Calculated properties

When ZnAlBO4 [I-4] (at 8 GPa) is calculated with GGA-PBEsol (remark: without LO-TO splitting), the highest optical phonon frequency at Γ is 978 cm⁻¹.

We ran r2SCAN meta-GGA on Sn$_4$HgSeTe$_4$ [I4mm] (on the lattice of PbSn4SeTe4) (remark: doubtful: the cells may differ in a second way, such as a distortion that only some of them made, so their differences needn't come from the stated change; without LO-TO splitting) and found that its highest optical phonon frequency at Γ is 145 cm⁻¹.

When the lead scandium ruthenium oxide PbSc$_2$RuO$_6$ [R3] (+1% biaxial strain in the (0001) plane) is calculated with r2SCAN meta-GGA (remark: without LO-TO splitting), the highest optical phonon frequency at Γ is 623 cm⁻¹.

We ran r2SCAN meta-GGA on Ba2RhVO6 [Fm-3m] (remark: without LO-TO splitting) and found that its highest optical phonon frequency at Γ is 705 cm⁻¹.